First-principles data

crystal  symmetry  functional  result
tetragonal Ge2 Ir2 Sr1  I4/mmm, tetragonal  r2SCAN  main component Vzz of the EFG tensor at Ir 3.44 ×10²¹ V/m²; Ir quadrupolar asymmetry parameter ηQ 0.00
Y12Co6Si  Im-3  r2SCAN  mean spins by Hirshfeld partitioning (Co) 0.81 μB